Simulation summary

CdI2-type HfS$_{2}$, isolated sheet, 3-layer slab
functional: PBE+D3(BJ)
cleavage energy: 0.42 J/m2

CuPt-ordered In$_{0.5}$Ga$_{0.5}$Sb, (11-20) slab, d$_{slab}$ = 4.5 Å
functional: DFT (PBEsol)
ionisation energy: 4.84 eV

MgTe [#181]
functional: r2SCAN meta-GGA
calculated band gap E$_{g}$: 2.42 eV
observed: MgTe (phase not stated): band gap 3.49 eV

AlScO$_{3}$ [#156], isolated sheet, 1-layer slab
functional: vdW-DF
remark: doubtful
ionisation energy: 8.83 eV

ScAg$_{2}$ [#139], (1 1 0) slab, d$_{slab}$ = 10.1 Å
functional: DFT (PBE)
work function φ: 4.01 eV

Ni3In [Pm-3m], (111) surface, 4.3 Å film
functional: RPBE
work function φ: 4.26 eV

In3GaSe4 [P3m1], Zn substituting for Ga, 1 in 4
functional: PBE+D3(BJ)
lattice parameter along the a axis: 3.977 Å
c: 16.42 Å
average distance from the impurity site to the 4 nearest atoms: 2.531 Å
per-atom volume change ΔV/V$_{0}$: -0.898 %

RhCuAl$_{2}$ [#12]
functional: DFT (PBEsol)
S-wave velocity of the polycrystalline material: 2.962 km s⁻¹
Debye temperature Θ$_{D}$ from the average sound velocity: 415.3 K

A15 Nb$_{3}$Sn
functional: DFT (PBEsol)
density of states within about 0.4 eV of the Fermi energy: 1.168 states/eV per atom
Γ-point frequency of the computational cell's topmost phonon branch: 207.6 1/cm

SrAl$_{4}$ [#139]
functional: r2SCAN meta-GGA
lattice parameter along the a axis: 4.441 Å
c: 11.23 Å
observed: a = 4.462 Å (BaAl4 type)

Sn$_{3}$SSe$_{5}$, Bi$_{\mathrm{Se}}$ (site 4 of 5) in a sheet, 1 of 15 replaced
functional: HSE06 hybrid DFT
remark: doubtful
ionisation energy: 5.46 eV

Re$_{2}$AlB$_{2}$ [#65], neutral Vac$_{\mathrm{B}}$, 25 atoms per supercell, pure elements as reference
functional: r2SCAN meta-GGA
E$_{f}$: -1.04 eV

NiAs-type CrTe, (11-20) slab, d$_{slab}$ = 6.2 Å
functional: DFT (PBE)
density of states within about 0.4 eV of the Fermi energy: 0.495 states/eV per atom
spin polarisation near the Fermi level: 62.72 %
highest spin moment of any atom: 3.488 Bohr magnetons

ZrVC$_{2}$ [#123], (1 1 0) slab, d$_{slab}$ = 8.9 Å
functional: DFT (PBEsol)
surface energy per unit area: 1.21 J/m2

Pt$_{3}$In$_{2}$ [#194], (0001) slab, d$_{slab}$ = 13.7 Å
functional: DFT (PBE)
remark: doubtful: it includes the strain energy of another functional's geometry
surface energy per unit area: 0.93 J/m2

wurtzite AlN [P63mc], (10-10) surface, 16.3 Å film
functional: r²SCAN+D3(BJ)
remark: doubtful: it includes the strain energy of another functional's geometry
surface energy per unit area: 2.69 J/m2

PtK<sub>2</sub>Cl<sub>4</sub> [P4/mmm, tetragonal], antimony substituting for platinum, 1/4 substitution
functional: DFT (PBEsol)
total magnetization of the cell: 1 Bohr magnetons
highest spin moment of any atom: 0.269 Bohr magnetons

PdTeSe [#156], (11-20) slab, d$_{slab}$ = 7.8 Å
functional: DFT (PBEsol)
surface energy per unit area: 0.84 J/m2

TiNbSi$_{4}$ [#38], neutral Vac$_{\mathrm{Si}}$ (site 2 of 4), 30 atoms per supercell, pure elements as reference
functional: DFT (PBEsol)
E$_{f}$: 0.08 eV

PdNiGeSi [#31]
functional: DFT (PBE)
remark: doubtful: it includes the strain energy of another functional's geometry
heat of formation: -0.39 eV/atom

Ge$_{2}$SbAuTe$_{5}$ [#156], (11-20) slab, d$_{slab}$ = 8.5 Å
functional: DFT (PBE)
surface energy per unit area: 0.19 J/m2

InGa$_{2}$P$_{3}$ [#156]
functional: DFT (PBEsol)
heat of formation: -0.30 eV/atom

ordered InSe$_{0.5}$S$_{0.5}$ [#160], Sb$_{\mathrm{S}}$ (site 1 of 2), 1 of 8 replaced
functional: MACE-MPA-0+D3(BJ) (machine-learned potential)
ΔE$_{sub}$: 1.69 eV

Zn6P3Br2Cl [P31m]
functional: PBEsol+D3(BJ)
volume: 22.1 Å³/atom